formula & system & method & remark & A$_{iso}$(²⁹Si) [MHz] & anisotropic ²⁹Si hyperfine constant b (A∥ = a + 2b) [MHz] \\
\hline
Si & substitutional gold dopant paired with a substitutional indium dopant, charge +1, spin 1/2, about Cs symmetry, nucleus: Si with 3 Si at 2.34 to 2.35 Å and 1 Au at 2.40 Å, with the most spin & PBEsol on HSE06 geometries & the isotropic part lacks core polarization & -37.8 & -19.5 \\